Simulation summary

## (103)-oriented T-La2CuO4 surface (I4/mmm, #139), outermost layer a half-occupied layer of O, subsurface O and La
DFT-r2SCAN results
γ_surf: 1.00 J m⁻²